| Compound | Space group | Method | Result |
|---|---|---|---|
| Cd2 Cl4 Cs3 F3 | Imm2, no. 44 | r2SCAN+rVV10 | theoretical minimum direct energy gap 4.16 eV |
| Sc-Pt-Cu-Ga compound Sc<sub>2</sub>PtCuGa<sub>4</sub> | Amm2, no. 38 | DFT (r2SCAN) | formation enthalpy -0.74 eV per atom |
| Cl1 Sb1 Te1 | P3m1, no. 156 | r2SCAN+rVV10 | m<sub>e</sub>* in the ab plane 0.15 m₀; m<sub>e</sub>* along c 0.69 m₀ |
| calcium tungsten nitride Ca<sub>2</sub>W<sub>2</sub>N<sub>5</sub> | C2/m, no. 12 | DFT (r2SCAN) | DOS at E<sub>F</sub> 0.15 per eV per atom |
| Fr2 Ge2 O7 Pb2 | P-3m1, no. 164 | DFT (r2SCAN) | first-neighbor distance r(Ge–O) 1.75 Å; first-neighbor distance r(Pb–O) 2.21 Å; first-neighbor distance r(Fr–O) 3.23 Å |
| titanium copper gallium nitride Ti<sub>4</sub>CuGaN<sub>2</sub> | P-6m2, no. 187 | DFT (r2SCAN) | imaginary part of the dielectric constant due to interband transitions at 3 eV 13; imaginary part of the dielectric constant due to interband transitions at 5 eV 11 |
| ScNiRhIr | Pmmm | DFT (r2SCAN) | ρ × λ (worst axis) 8.52 ×10⁻¹⁶ Ω m² |
| Ba-Pd-Sn compound Ba<sub>3</sub>Pd<sub>2</sub>Sn<sub>7</sub> | Cmmm, no. 65 | DFT (r2SCAN) | mean Bader charge on barium atoms 1.21 e; mean Bader charge on palladium atoms -0.87 e; mean Bader charge on tin atoms -0.27 e |